Simulation summary

rock salt ScP by r²SCAN → compression modulus 103 GPa
Mg3PtIn3Ge2 [P-62m] by r²SCAN → density of states at the Fermi level 0.15 per eV per atom
rhombohedral Sc8C3O [R-3m, no. 166] by r²SCAN (remark: metallic, and in good metals electrons carry most of the heat) → bulk modulus divided by modulus of rigidity 1.59, longitudinal sound velocity vL 7.16 km/s, transverse speed of sound 4.19 km/s, average speed of sound 4.65 km/s, T_Debye 538 K, lower limit of lattice thermal conductivity 1.3 W/m-K
monoclinic La2PtSn3 [Cm, no. 8] by r²SCAN → 5s orbital population per Sn atom (occupied states) 1.4, tin 5s band centre (filled states only, Fermi level at zero) -7.51 eV, 5p orbital population per Sn atom (occupied states) 2.6, tin 5p band centre (filled states only, Fermi level at zero) -2.74 eV
monoclinic ordered W0.5Mo0.5Rh2 [C2/m, no. 12] by r²SCAN → plasma energy ħω_p 6.15 eV, vF,rms 4.44 ×10⁵ m/s, resistivity–mean free path product (ρλ) 6.75 ×10⁻¹⁶ Ω m², minimum plasma frequency 4.46 eV, ħω_p (max) 7.63 eV, product of resistivity and electron mean free path along the most favourable axis 4.68 ×10⁻¹⁶ Ω m²
triclinic NiOF3 [P-1, no. 2] by r²SCAN+U+rVV10 → volume 12 Å³/atom
tetragonal Ti4AlGe6Si [I-4m2, no. 119] by r²SCAN → average Bader charge of Ti 1.26 e, average Bader charge of Al 1.08 e, average Bader charge of Ge -0.94 e, average Bader charge of Si -0.45 e
tetragonal Pd15InSn4 [P4/mmm, no. 123] by r²SCAN → ⟨ε2^inter⟩ (800–2500 nm) 41